First-principles data

monoclinic Pd8Si2P(110) [#12], t_film = 11.6 Å by PBEsol -> work function 4.6 eV
tetragonal FeCoGa(100) [#107], t_film = 4.3 Å by HSE12s (remark: doubtful) -> work function 3.7 eV
monoclinic La6GeSe5(010) [#12], t_film = 12.8 Å by HISS -> work function 2.3 eV
rhombohedral CuAl4(11-20) [#166], t_film = 11.2 Å by r²SCAN -> work function 4.2 eV
orthorhombic Ti3Ga(100) [#59], t_film = 4.6 Å by r2SCAN+rVV10 -> work function 4.5 eV
Ge3Te4 [R-3m], sheet, 2 layers by LDA -> work function 5.0 eV
ZrCu3 [P63/mmc], (0001) surface, 10.4 Å film by HSE06 -> work function 4.1 eV
rhombohedral Ba2CuZn(11-20) [#160], t_film = 8.9 Å by PBEsol -> work function 2.6 eV
tetragonal Hf2TiGe2(100) [#127], t_film = 10.3 Å by PBEsol -> work function 3.9 eV
tetragonal Ni2AgSi(110) [#123], t_film = 5.8 Å by r²SCAN -> work function 4.5 eV
SrLaPt2As2 [P-3m1], (11-20) surface, 8.6 Å film by BEEF-vdW -> work function 4.1 eV
ZrNiSi2 [Cmcm], (001) surface, 13.4 Å film by SG4 -> work function 4.3 eV
tetragonal VNi2Al(110) [#123], t_film = 7.5 Å by HSE06 (remark: doubtful: the cells may be in different spin or electronic states, so their differences needn't come from the stated change) -> work function 4.6 eV
WIr3Co2, (110)-cut slab, thickness ≈ 8 Å, indices referred to the ordered cell, Cu substituted for the outermost Co by BEEF-vdW (remark: doubtful) -> work function 5.0 eV
tetragonal LaCuCoP2(100) [#119], t_film = 3.9 Å by BLYP -> work function 3.5 eV
hexagonal ZrAuIn(10-10) [#189], t_film = 12.4 Å by r²SCAN -> work function 4.0 eV